Computed values

With r2SCAN, we obtain for Hf3ZrO8 in Amm2 (-0.8% biaxial strain in the (100) plane) an E(ε) − E(0) of 1.615 meV per atom and a direction-averaged in-plane stress σip (positive for tension) of -2.610 GPa.
Calculations on GaAlAsSb in Pmm2 (+2% uniaxial strain along [100], other dimensions held) with B3LYP yield a computed E_gap of 1.17 eV.
With PET-OMat-S+D3(BJ) (machine-learned potential), we obtain for YAlGa2N4 in Pm a min. optical phonon freq. at Γ (imag. as negative) of 111.8 1/cm.
Calculations on a freestanding sheet of SbGaSe2Te with r2SCAN (remark: doubtful) yield an EA of 4.25 eV.